Compound; Case; Theory; Remark; Minimum E_seg with respect to an equivalent bulk CoSi₂ site (negative if bound) [eV]
C substituting for Si at the Σ3 (112)[1-10] symmetric tilt grain boundary in fluorite CoSi2; 0.96 solute atoms/nm²; DFT-r2SCAN; not checked against measurements; -0.88